DFT results

At the r²SCAN level, Ga4NiPt3Sr2 [P-4m2, No. 115] shows a minimum Ni–Ga interatomic distance of 2.48 Å, a minimum Pt–Ga interatomic distance of 2.48 Å and a minimum Sr–Ni interatomic distance of 3.31 Å.
At the r²SCAN level, BaIr4Si4 [I4/m, No. 87] shows a minimum Ir–Si interatomic distance of 2.34 Å and a minimum Ba–Si interatomic distance of 3.51 Å.
According to r2SCAN+rVV10, Br2ClNSm2 [C2/m, No. 12] has a minimum Sm–N interatomic distance of 2.29 Å, a minimum Sm–Cl interatomic distance of 2.81 Å and a minimum Sm–Br interatomic distance of 2.93 Å.
At the r2SCAN+rVV10 level, C11H8Cl2N2OS [P-1] shows a minimum H–N interatomic distance of 1.04 Å, a minimum C–H interatomic distance of 1.08 Å, a minimum C–O interatomic distance of 1.22 Å, a minimum C–N interatomic distance of 1.32 Å, a C–C nearest-neighbor distance of 1.36 Å and a minimum C–S interatomic distance of 1.72 Å.
At the r2SCAN+rVV10 level, CHgN2 [P21/c, No. 14] shows a minimum C–N interatomic distance of 1.19 Å and a minimum Hg–N interatomic distance of 2.08 Å.
According to r²SCAN, fcc In has an In–In nearest-neighbor distance of 3.34 Å.
According to r²SCAN, Ca3ZnGa3Ge2 [P-62m] has a minimum Ga–Ge interatomic distance of 2.73 Å, a minimum Zn–Ga interatomic distance of 2.76 Å and a minimum Ca–Zn interatomic distance of 2.94 Å.
At the r²SCAN level, Ga16Rh7Zr6 [Fm-3m, No. 225] shows a minimum Rh–Ga interatomic distance of 2.52 Å and a minimum Zr–Ga interatomic distance of 2.75 Å.
According to r²SCAN, ordered Mg0.5Zn0.5Ga3 [P4/mmm, No. 123] has a Ga–Ga nearest-neighbor distance of 2.88 Å, a minimum Zn–Ga interatomic distance of 2.88 Å and a minimum Mg–Ga interatomic distance of 2.89 Å.
At the r2SCAN+rVV10 level, C3H8NO5P [P21/c, No. 14] shows a minimum H–O interatomic distance of 1.01 Å, a minimum H–N interatomic distance of 1.04 Å, a minimum C–H interatomic distance of 1.09 Å, a minimum C–O interatomic distance of 1.22 Å and a minimum P–O interatomic distance of 1.51 Å.
According to r2SCAN+rVV10, Ag2PuSe4Tl2 [C2/m, No. 12] has a minimum Ag–Se interatomic distance of 2.61 Å, a minimum Pu–Se interatomic distance of 2.85 Å and a minimum Tl–Se interatomic distance of 3.29 Å.
According to r²SCAN, AgSb [C2/m, No. 12] has a Sb–Sb nearest-neighbor distance of 2.91 Å and a minimum Ag–Sb interatomic distance of 2.92 Å.
At the r²SCAN level, Na2Al2SeS3 [C2] shows a minimum Al–S interatomic distance of 2.25 Å, a minimum Al–Se interatomic distance of 2.39 Å and a minimum Na–S interatomic distance of 2.77 Å.
At the r²SCAN level, Sr2Pb2YCu3O8 [Pmna] shows a minimum Cu–O interatomic distance of 1.85 Å, a minimum Pb–O interatomic distance of 2.16 Å, a minimum Y–O interatomic distance of 2.39 Å and a minimum Sr–O interatomic distance of 2.62 Å.
According to r²SCAN, AlGa2Sn [R-3m, No. 166] has a minimum Ga–Al interatomic distance of 2.73 Å and a minimum Ga–Sn interatomic distance of 2.79 Å.
According to r²SCAN, LaPd2Zn2 [C2/m, No. 12] has a minimum Pd–Zn interatomic distance of 2.54 Å and a minimum La–Pd interatomic distance of 3.09 Å.
According to r²SCAN, F8Li2SrY [I-4, No. 82] has a minimum Li–F interatomic distance of 1.87 Å, a minimum Y–F interatomic distance of 2.25 Å and a minimum Sr–F interatomic distance of 2.47 Å.
According to r2SCAN+rVV10, FrRaNbSe4 [P21/m] has a minimum Nb–Se interatomic distance of 2.38 Å, a minimum Ra–Se interatomic distance of 3.39 Å and a minimum Fr–Se interatomic distance of 3.73 Å.
At the r²SCAN level, Mn6AlSi [P4/mmm] shows a Mn–Mn nearest-neighbor distance of 2.56 Å, a minimum Mn–Si interatomic distance of 2.56 Å and a minimum Mn–Al interatomic distance of 2.63 Å.
According to r2SCAN+rVV10, C5H6Cl3GeN [P21/c, No. 14] has a minimum N–H interatomic distance of 1.02 Å, a minimum H–C interatomic distance of 1.08 Å and a minimum Ge–Cl interatomic distance of 2.32 Å.
According to r2SCAN+U, Fe4K14O13 [P21/c, No. 14] has a minimum Fe–O interatomic distance of 1.87 Å and a minimum K–O interatomic distance of 2.55 Å.
At the r2SCAN+rVV10 level, Ag2AsMnSe4 [I-4, No. 82] shows a minimum Mn–Se interatomic distance of 2.48 Å, a minimum As–Se interatomic distance of 2.49 Å and a minimum Ag–Se interatomic distance of 2.62 Å.
At the r²SCAN level, Se2SnTi [P63/mmc, No. 194] shows a minimum Ti–Se interatomic distance of 2.57 Å and a minimum Sn–Se interatomic distance of 2.93 Å.
At the r²SCAN level, URu6P4 [P-6m2] shows a minimum Ru–P interatomic distance of 2.33 Å and a minimum U–P interatomic distance of 2.97 Å.
According to r²SCAN, B2CaF8 [C2/m, No. 12] has a minimum B–F interatomic distance of 1.36 Å and a minimum Ca–F interatomic distance of 2.26 Å.
According to r²SCAN, CaF8Na2Np [I-4m2, No. 119] has a minimum Np–F interatomic distance of 2.27 Å, a minimum Ca–F interatomic distance of 2.35 Å and a minimum Na–F interatomic distance of 2.40 Å.
At the r²SCAN level, Ba2Ag [Pnma] shows a minimum Ba–Ag interatomic distance of 3.43 Å.
At the r²SCAN level, CoLaSn2 [Cmcm, No. 63] shows a minimum Co–Sn interatomic distance of 2.58 Å, a minimum La–Sn interatomic distance of 3.19 Å and a minimum La–Co interatomic distance of 3.39 Å.
At the r2SCAN+rVV10 level, CsRbPdBr4 [Pmmm] shows a minimum Pd–Br interatomic distance of 2.46 Å, a minimum Rb–Br interatomic distance of 3.49 Å and a minimum Cs–Br interatomic distance of 3.62 Å.
According to r2SCAN+rVV10, C8H8Cu2Mo4N4O13 [P-1, No. 2] has a minimum C–H interatomic distance of 1.08 Å, a minimum C–N interatomic distance of 1.33 Å, a minimum Mo–O interatomic distance of 1.69 Å and a minimum Cu–N interatomic distance of 1.95 Å.
At the r²SCAN level, ordered Ba0.125Sr0.625Ca0.25 [Pbam, No. 55] shows a minimum Sr–Ca interatomic distance of 4.19 Å, a Sr–Sr nearest-neighbor distance of 4.21 Å and a minimum Ba–Sr interatomic distance of 4.26 Å.
According to r²SCAN, BInNa2S4 [I-4, No. 82] has a minimum B–S interatomic distance of 1.94 Å, a minimum In–S interatomic distance of 2.47 Å and a minimum Na–S interatomic distance of 2.68 Å.